| formula | system | functional | remark | result |
|---|---|---|---|---|
| initially bare m-ZrO2(-111) after substitution of 5.3 O/nm² by 2 F per O removed | surface unit cell of 1.33 nm² | rev-vdW-DF2//r2SCAN+rVV10 | - | vacuum level shift relative to the unmodified surface, referenced to the electrostatic potential deep in the slab 1.74 eV |
| amorphous InGaZnO4 (cooled at 3 K/ps) | O atom (bonded to 1 In and 2 Zn; 3.37 Å from the defect) at interstitial H (charge -1; as a hydroxyl; nearest metals Ga at 2.4 Å, Zn at 2.5 Å, Zn at 2.9 Å, Zn at 2.9 Å and Ga at 3.1 Å) | DFT-r2SCAN | not checked against measurements; a learned potential made the glass; metals trap two of the electrons, and in HSE06 such forms are almost never as stable as charge +1; without the cell's charged background, about 0.2 eV higher per unit of positive charge; with the core hole its sign may differ | initial-state O 1s core-level binding energy shift relative to the O average in the defect-free film -0.59 eV; initial-state chemical shift of the O 1s XPS binding energy from the same atom's defect-free value -0.32 eV |